DFT results

[LMBJ] AlHf2NbO8 (I-4m2): computed band gap = 3.58 eV
[PBEsol] Ge5Te7 (C2/m) (remark: doubtful): density of states within about 0.4 eV of the Fermi level = 0.511 states/eV per atom
[r2SCAN] AgNbWO6 (P-421m): onset of strong absorption (10 per μm) = 3.060 eV, reflectance at 589 nm = 20.74 %, refractive index at 589 nm = 2.673, extinction coefficient at 589 nm = 0.000, refractive index at 193 nm = 1.655, extinction coefficient at 193 nm = 1.192
[CHGNet 0.3.0 (machine-learned potential)] MgHg2ZnTe4 (P-4m2), uniaxial strain ∥ [001]: -1%: volume = 34.2 Å³/atom
[PBEsol] CrTe2 (Pnnm), biaxially strained by -0.5% in the (001) plane (remark: not the ground state): density of states within about 0.2 eV of the Fermi level = 0.532 states/eV per atom, largest spin moment on one atom = 2.302 μB, energy relative to the unstrained cell = 0.631 meV/atom, mean in-plane stress, positive in tension = -0.794 GPa
[HSE06] TiNb3Co2Si4 (C2): computed band gap = 0.00 eV
[mBEEF] LuAlTa2N4O2 (Fmm2): median energy of the optical transitions = 4.932 eV
[PBEsol] LiMgPtBi (F-43m), same cell size and shape as LiMgPtSb: bulk modulus = 116 GPa
[PET-OMat-S (machine-learned potential)] Co5Pd3 (R3m), under 2.5 GPa pressure: volume = 12.6 Å³/atom
[MGGAC] GeIBr2 (C2/m), under 2 GPa pressure: hole mass (harmonic mean over directions) = 1.829 m_e
[PBEsol] LiTlO (Pmmn) (remark: doubtful): mean electronic relative permittivity = 8.582, long-wavelength refractive index (mean over directions) = 2.929
[SCAN] LaScAl2O6 (P-3m1): computed band gap = 4.02 eV
[PBEsol] Au4Cu3Li (I4/mmm): energy of formation = -0.18 eV/atom
[evGW0@r2SCAN] ScGe2SbTe5 (P3m1), under 2 GPa pressure (remark: doubtful): computed band gap = 0.44 eV
[r2SCAN] HgCdSeTe (R3m), same cell size and shape as HgMgSeTe (remark: without LO-TO splitting): top optical phonon = 183 cm-1
[MEAM (force field)] Pt7Ni5 (Pmm2), biaxially strained by +2% in the (010) plane: energy relative to the unstrained cell = 9.639 meV/atom, mean in-plane stress, positive in tension = 5.713 GPa
[optB88-vdW] Hf3ZrO8 (P-4m2), -3% biaxial strain in the (110) plane: computed band gap = 4.02 eV
[r2SCAN] PbHg2BeTe4 (R3m): volume = 34.6 Å³/atom
[r2SCAN+rVV10] V6MnCo (Cmmm), -0.75% biaxial strain in the (010) plane: volume = 12.0 Å³/atom
[LDA] 6H-ZnS (P6_3mc): mean electron mass = 0.16 m_e; vs experiment: ZnS (hexagonal (C6v)): electron mass 0.28 m_e (single crystal)
[PBEsol] K2CaH4 (I4/mmm): static permittivity = 15.1
[PBEsol] Nb2CrFe3 (P63/mmc), +2.4% uniaxial strain along [0001], other dimensions held: net moment = 0.32 μB/atom
[PBEsol+SOC] Cr3VAl4 (P4/mmm): density of states within about 0.2 eV of the Fermi level = 0.795 states/eV per atom, largest spin moment on one atom = 2.563 μB, largest orbital moment on one atom, in size = 0.015 μB
[vdW-DF-cx] Cd3Y4Fe2 (P2/m), moments aligned ferromagnetically: net moment = 0.26 μB/atom